First-principles data

crystal & space group & case & theory & remark & axial ¹⁸³W hyperfine coupling b (A∥ = a + 2b) [MHz] \\
\hline
monoclinic HfO2 & P21/c & W on Hf's site, charge +1, spin 1/2, about C1 symmetry, nucleus: W with 7 O at 1.91 to 2.21 Å, part of the defect and with the most spin & r²SCAN on HSE06 geometries & transition-metal guests' couplings missed their lab check; the orbital term is left out, and may be large; the isotropic part lacks core polarization; in a test radical the isotropic part was over 25% off the all-electron value & 33.7 \\
4H-silicon carbide & - & silicon-site tungsten, 4H polytype, charge 0, spin 1, on the quasi-cubic site of Si, about C3v symmetry, nucleus: W with 4 C at 2.02 to 2.07 Å, part of the defect and with the most spin & DFT-HSE06 & transition-metal guests' couplings missed their lab check; the orbital term is left out, and may be large; the isotropic part lacks core polarization; in a test radical the isotropic part was over 25% off the all-electron value & 4.49 \\